Computed values

[DFT (r2SCAN)] TlScS2 (space group R-3m) (remark: no self-trapped carrier was found): hole self-trapping energy = 0.00 eV
[hybrid DFT (HSE06)] Ag15Ga16RbS8Se24 (space group P1): volume = 24.6 Å³/atom
[DFT (r2SCAN)] La4SeS2 (space group R-3m): largest atomic moment = 0.15 μB, magnetisation = 0.00 T, size of the spin polarisation at Fermi level = 0.00 %
[r²SCAN+rVV10] BaO6SnSrZr (space group F-43m): net moment = 0.00 μB/atom
[DFT (r2SCAN)] Pd4Cu3Ga2 (space group P-3m1): energy of formation = -0.41 eV/atom
[DFT (r2SCAN)] Bi8Zn16V7SbO48 (space group P1): shear modulus = 33 GPa, Young's modulus = 87 GPa
[r²SCAN+rVV10] O32Pb7SrTi12 (space group Cm), (001) surface: surface energy = 0.30 J/m2
[hybrid DFT (HSE06)] bismuth zinc titanate (Bi2ZnTiO6) (space group Cm): calculated band gap = 2.62 eV
[hybrid DFT (HSE06)] As16Cd3In8OsSn4 (space group I-4m2): calculated band gap = 0.00 eV
[rev-vdW-DF2] titanium trisulphide (TiS3) (space group P21/m): energy of formation = -1.09 eV/atom
[DFT (r2SCAN)] Tb3PSe2 (space group Immm): shear modulus = 52 GPa, Young's modulus = 130 GPa
[r²SCAN+D4] AsTe2 (space group C2/m): energy of formation = 0.06 eV/atom
[HSEsol] Ag8Ga7LuMg16Te32 (space group I-42m): calculated band gap = 2.15 eV
[hybrid DFT (HSE06)] Ca4Nb6O19 (space group I23): calculated least direct gap = 3.53 eV, calculated band gap with spin-orbit coupling = 3.53 eV
[hybrid DFT (HSE06)] GaSe2 (space group P-1): calculated least direct gap = 1.34 eV, calculated band gap with spin-orbit coupling = 1.33 eV
[hybrid DFT (HSE06)] Ag4Zn7In4SnTe16 (space group I-4): energy of formation = -0.45 eV/atom
[G0W0@r²SCAN (with r²SCAN's spin-orbit coupling added)] K2SnO2 (space group P-1): calculated least direct gap by G0W0 with spin-orbit coupling = 3.21 eV, calculated excess of the least direct gap over the band gap by G0W0 with spin-orbit coupling = 0.00 eV
[DFT (r2SCAN)] SrCaInN (space group Cmcm): bulk modulus = 43 GPa
[r²SCAN+rVV10] Pd4Se (space group P-421c), (210) surface: work function = 4.98 eV
[DFT (r2SCAN)] Au2In3Sc3 (space group P-62m), (11-21) surface (remark: on the ScAu side of (11−21), C next to Sc, H to Au and Sc): barrier to splitting gaseous CH4 in r2SCAN = 0.867 eV, barrier to splitting adsorbed CH4 in r2SCAN = 1.08 eV, transition-state energy for splitting CH4 in r2SCAN = 0.87 eV, energy of CH4's fragments side by side in r2SCAN = -0.11 eV
[r²SCAN+rVV10] NbNiTe5 (space group Cmcm): bulk modulus = 38 GPa
[DFT (r2SCAN)] pyrite-type MgSe2 (space group Pa-3): volume = 22.5 Å³/atom
[DFT (PBEsol)] CaCuIn2 (space group Cmcm): net moment = 0.00 μB/atom
[r²SCAN+rVV10] CaSnO3 (space group Pnma): depth of the self-trapped hole's level = 1.66 eV, hole self-trapping energy = 0.573 eV